DFT results

A sheet of NbZrHfS6 in P312 (thickness of 4 layers) was studied in vdW-DF3-opt2, where its work function φ equals 5.64 eV.